Co3Pt3Fe2 (space group R3m) / MACE-MPA-0 (machine-learned potential) / stiffness matrix element C44: 47.18 GPa
GdCo2GeSi (space group I4mm) / MACE-MPA-0 (machine-learned potential) / frequency of the lowest Γ-point optical mode (negative values denote imaginary frequencies): 109.1 1/cm
HfCo2 (space group Fd-3m) / DFT (PBEsol) / density: 12.75 g/cm^3 / average nearest-neighbor distance: 2.527 Å / unit-cell parameter a: 6.759 Å / average of the 6 shortest interatomic distances from the Co site: 2.390 Å; vs experiment: a = 6.918 Å (C15 Cu2Mg type)
BaAlGe (space group P-6m2), +0.75% biaxial strain in the (0001) plane / DFT (r2SCAN) / density of electronic states g(E) within roughly 0.2 eV on either side of the Fermi level: 0.481 states/eV per atom / average vF: 4.884 10⁵ m/s / strain energy Es: 1.108 meV/atom / average in-plane normal stress (+ tensile, − compressive): 0.905 GPa
Pt2Te3 (space group R-3m), +3.6% uniaxial strain along [0001], other dimensions held / DFT (PBE) / theoretical band gap: 0.00 eV
Cs2PdBr3Cl (space group Amm2) / DFT (PBEsol) / hole effective mass (harmonic mean over directions): 3.277 m₀ / G_Hill: 5.99 GPa / polycrystalline Young's modulus (Hill): 15.00 GPa / Poisson's ratio (Voigt–Reuss–Hill average): 0.252 / longitudinal acoustic velocity (polycrystalline average): 2.153 km s⁻¹
Fe3Sn (space group Fm-3m) / DFT (LDA) / density of electronic states g(E) within roughly 0.2 eV on either side of the Fermi level: 0.860 states/eV per atom / average vF: 2.618 10⁵ m/s / near-EF spin polarization: -33.66 % / highest spin magnetic moment among all atomic sites: 2.504 μB; vs experiment: Fe3Sn (D0_19, P63/mmc): ordered moment 2.27 μB (for Fe, 77 K)
Au2SnBi (space group P-6m2) / DFT (PBEsol) / frequency of the lowest Γ-point optical mode (negative values denote imaginary frequencies): 56.67 1/cm
YMnSi (space group P4/nmm) / PW91 / magnetic moment per atom: 0.60 μB/atom
W3VSi5 (space group Imm2) / DFT (PBE) / density of electronic states g(E) within roughly 0.2 eV on either side of the Fermi level: 0.479 states/eV per atom / near-EF spin polarization: 44.81 % / highest spin magnetic moment among all atomic sites: 0.834 μB
BiSbTe3, free-standing 2D crystal / DFT (PBE) / ionization potential: 5.11 eV
tin monocarbide (space group P6_3mc), under 16 GPa / GW (G₀W₀@PBEsol) / theoretical band gap: 2.06 eV
NbWN2Br2 (space group Cm) / PBE+D3(BJ) / average of the 13 shortest interatomic distances from the Br site: 3.068 Å
AcCl3 (space group P63/m) / DFT (r2SCAN) / theoretical band gap: 5.62 eV
spinel CdAl2O4 (space group Fd-3m) / PBE+D3(BJ) (remark: doubtful) / hole effective mass (harmonic mean over directions): 0.727 m₀
Pb2HfSnO6 (space group P4/m) / SevenNet-0 (machine-learned potential) / volume: 14.1 Å³ per atom
Cu3Al (space group Pmmn), -0.5% biaxial strain in the (010) plane / DFT (PBE) / longest Al bond length in the first coordination shell: 2.617 Å / strain component in the direction normal to (010): 0.532 %
B2CS (space group R3m), under 3 GPa / HSE06@PBE / theoretical Eg^dir: 4.068 eV
Cd4SeTe3 (space group Cm) / HSE06@PBE / theoretical band gap: 1.14 eV
Cd2GeSiN4 (space group P2_1) / PBE+D3(BJ) / theoretical band gap: 1.41 eV
lithium zirconium nitride (space group P-3m1), +3% uniaxial strain parallel to [11-20] / DFT (PBEsol) / frequency of the lowest Γ-point optical mode (negative values denote imaginary frequencies): 176.6 1/cm / mean electronic dielectric constant ε∞: 7.715
delta-molybdenum mononitride (space group P6_3mc), -4.5% uniaxial strain parallel to [0001] / DFT (r2SCAN) (remark: doubtful: the average over energy may be far from the value at the Fermi level itself, and can even change the other way) / density of electronic states g(E) within roughly 0.4 eV on either side of the Fermi level: 0.343 states/eV per atom
HfVSiGe (space group Pm), at the lattice parameters of HfTiSiGe / DFT (LDA) / density of electronic states g(E) within roughly 0.4 eV on either side of the Fermi level: 0.900 states/eV per atom
RbLi4La (space group P6/mmm) / DFT (PBEsol) / volume: 34.9 Å³ per atom